Calculations on ordered CaZn0.5Cd0.5Si (No. 12) with SG4 yield a volume per atom of 21 Å³/atom.